At the PBE level, the (110) surface of beta-Y2Si2O7 (10.7 Å film) shows an ionization potential of 6.34 eV. According to PBE, ordered Sn0.75Ge0.25 (space group P-4m2) has a mass density of 5.362 g/cm^3, an average nearest-neighbor distance of 2.755 Å, a mean Ge–neighbor distance (4 nearest neighbors) of 2.725 Å and a mean Sn–neighbor distance (4 nearest neighbors) of 2.804 Å. At the HSE06@PBE level, S_Se (site 2 of 4) in ordered Hf0.75Zr0.25Se2 (space group P2/m) (1 in 16) shows a theoretical widest gap in the density of states around EF of 1.262 eV and a theoretical energy gap between occupied and unoccupied states of 1.262 eV. According to LDA, a neutral Nb-on-Se antisite in NbWS3Se (space group P3m1) (under +2% of biaxial strain in the (0001) plane, 24-atom cell, from the pure elements) (remark: doubtful: it includes the strain energy of another functional's geometry) has a defect formation energy of 2.74 eV. According to LDA, a neutral Ga vacancy (site 2 of 4) in ScGa2N3 (space group P3m1) (48-atom cell) has an average nearest-neighbor outward relaxation at the defect site of 0.232 Å and a greatest distance moved by any host atom of 0.244 Å. At the r2SCAN level, Y3AlO6 (yttrium aluminum oxide) (space group Cmc21) (remark: doubtful) shows a mh* (harmonic average over directions) of 1.738 m₀. At the RPBE level, MgO (magnesium oxide) (space group F-43m) shows a maximum zone-centre vibrational frequency of the computational cell of 505.5 cm-1. At the PET-OMat-S+D3(BJ) (machine-learned potential) level, a sheet of Mo2Se3Te (space group Cm) (2 layers) shows a cleavage energy Ecl of 0.58 J/m². According to PBE, the (010) surface of Sn2Si2Ge3C (space group Cm) (5.8 Å film) has an E_vac − EF of 4.40 eV. At the PBE+D3(BJ) level, O_i× in CsBC7 (space group Amm2) (36-atom cell) (remark: doubtful: the moment doesn't fit the electron count, so bands are partly filled on this k-mesh) shows a total magnetization of the cell of 1.111 μ_B and a maximum spin magnetic moment on a single atom of 0.858 μ_B. According to MACE-MPA-0 (machine-learned potential), intermetallic RhNiAl2 (space group P4/mmm) has a formation energy per atom of -0.87 eV/atom. According to PBE, P_O in InCu3O2 (indium copper oxide) (space group R-3m) (1 in 8) has a density of states within about 0.4 eV of the Fermi energy of 0.148 states/eV per atom.